Simulation summary

Within HSE06-D3(BJ)//r2SCAN+rVV10 with a ωB97M-V cluster correction, the reaction NH3(g) → NH2* + H* (dissociative adsorption) at two bonded surface atoms (bare Si and bare Si) on Si(110) surface with its remaining dangling bonds terminated by H (A = 1.25 nm² per surface cell) (remark: not checked against measurements) is found to have an energy of adsorption before reaction, with negative values for bound states of -1.60 eV and an E(product) − E(separated reactants) of -2.51 eV.